Calculated properties

PBEsol ΔSCF on r2SCAN+rVV10 geometries predicts that a surface Mo atom (bonded to 10 Mo, and to 2 C and N of the adsorbate; level with the adsorbate-free surface's top heavy atom) beside intact adsorbed imidazole on clean (110) surface of molybdenum (adsorption density 0.89 nm⁻²) (remark: its lab check passed, but had no case like this) has a Mo 3d5/2 binding energy (referenced to the Fermi level, calibrated to one measured line) of 227.65 eV and a molybdenum 3d5/2 core-electron binding energy shift (ΔCEBE) from the same level in the substrate of -0.24 eV.